Formula	Space group	Functional	Average volume per atom [A^3/atom]
orthorhombic Sr3Al2SnGe	Imm2	SevenNet-l3i5 (machine-learned potential)	30.4